{"compound": "the product complex of the gas-phase ligand exchange Ti(CH3CH(CH3)O)4 + Si2H6 → TiH(CH3CH(CH3)O)3 + CH3CH(CH3)OSiH2SiH3", "system": "singlet", "method": "ωB97X-D3(BJ)", "Ti-O distance (bond that the reaction breaks) [Å]": 2.14, "Ti-O Mayer bond order (bond that the reaction breaks)": 0.29, "Si-H distance (bond that the reaction breaks) [Å]": 2.08, "Si-H Mayer bond order (bond that the reaction breaks)": 0.18, "Ti-H distance (bond that the reaction forms) [Å]": 1.75, "Ti-H Mayer bond order (bond that the reaction forms)": 0.72}